Simulation summary

## reaction COBr(g) + e⁻ → CBr⁺(g) + O(g) + 2e⁻
r2SCAN-D4//ωB97X-D3(BJ) results
remark: not checked against measurements
thermochemical threshold Eth(0 K): 16.60 eV

## gas-phase dissociative electron attachment e⁻ + Co(acac)3 → Co(acac)2⁻ + acac, acac: acetylacetonato
ωB97M-V//ωB97X-D3(BJ) results
remark: not checked against measurements; a ground state's spin is unsure
thermochemical threshold Eth(0 K): 1.75 eV

## the reaction N(CH3)2* + N2H4* → HN(CH3)2* + NH2NH* on Mo/N-terminated β-Mo2N(001)
rev-vdW-DF2 results
remark: this method missed its lab check; a lower minimum lies just before the saddle; the top lies below the separated reactants or products
E_act vs. separately adsorbed reactants: -0.19 eV

## gas-phase reaction CH3CH2I → C2H5 + I
a collision-limit estimate on ωB97M-V//PBE0-D3(BJ) with Lindemann falloff results
remark: not checked against measurements
upper-limit log10 k (k in s⁻¹) at 300 °C with 100 Pa of N2 as bath gas: -5.1